DFT results

P_Nb in NbSi2(10-12) (Si-terminated, site depth 1.2 Å), optimized geometry has P off its nominal site / RPBE on rescaled rev-vdW-DF2 geometries (remark: the same calculation in rev-vdW-DF2 missed its lab check on pure metals) / substitution energy (P taken from gaseous PH3 minus 3/2 H2, Nb returned to solid Nb) 2.06 eV
vacuum-separated ZrO2 (011) slab containing 4 cation planes and constructed from the non-centrosymmetric orthorhombic structure (space group Pca2_1), polar axis ∥ c, H2O adsorbed on both sides (3 per side per 38 Å² cell), the positive side losing 1 H⁺ per cell to the negative side / r²SCAN+rVV10 (remark: not checked against measurements; rough, as the bare film leaves this phase) / energy change from the bare film (per cell, taking up H2O, negative if favorable) -7.219 eV
reaction Ru(EtCp)(dmpd)(g) + 2 CH3OH(g) → Ru(s) + 7 C2H4(g) + 2 CO(g), dmpd: 2,4-dimethylpentadienyl / CCSD(T) with measured sublimation enthalpies / reaction enthalpy at 298 K 4.33 eV
wurtzite gallium nitride (P6_3mc), Fe–vacancy defect pair (Fe_Ga–V_N), charge +2, spin 2, about Cs symmetry, nucleus: Ga with 3 N at 1.87 to 1.88 Å, 3.66 Å from the atom with the most spin / r²SCAN on HSE06 geometries (remark: the isotropic part lacks core polarization; in a test radical the isotropic part was over 25% off the all-electron value) / isotropic ⁶⁹Ga hyperfine coupling a 3.98 MHz / axial ⁶⁹Ga hyperfine coupling b (A∥ = a + 2b) -1.36 MHz
gaseous BCl3(PMe3), name: trichloro(trimethylphosphine)boron / binary-encounter-Bethe (BEB) theory on Hartree-Fock orbitals with an ωB97M-V threshold (remark: not checked against measurements) / total electron-impact ionization cross section at 10 eV 0.0479 Å² / total electron-impact ionization cross section at 12 eV 0.606 Å² / total electron-impact ionization cross section at 15 eV 2.80 Å² / total electron-impact ionization cross section at 20 eV 7.91 Å² / total electron-impact ionization cross section at 30 eV 15.4 Å² / total electron-impact ionization cross section at 50 eV 21.5 Å²
the gas-phase dissociative ionization e⁻ + RuF3 → RuF2 + F⁺ + 2 e⁻ / CCSD(T)//ωB97X-D3(BJ) (remark: not checked against measurements) / thermochemical threshold energy at 0 K 20.43 eV
amorphous Al2O3 with 7.2 OH per nm², Cl atom (bonded to Al; accepting 2 H bonds from O) of intact adsorbed AlMe2Cl, coverage 0.90 per nm² / HSE06 ΔSCF on r²SCAN+rVV10 geometries (remark: not checked against measurements; one small patch, and a learned potential made the glass; the surface is metastable, as it has a lower form; a bond of the surface opens) / core-level Cl 2p3/2 binding-energy shift (relative to Cl bonded to Al in gaseous AlMe2Cl) -1.39 eV
Na on Sn's site in free-standing monolayer 1T-SnS2 / r²SCAN+rVV10 (remark: such values missed their lab check) / transition level above valence band (-1/-2) 2.17 eV / transition level below conduction band (-1/-2) -0.22 eV / transition level relative to the vacuum level (-1/-2) -4.94 eV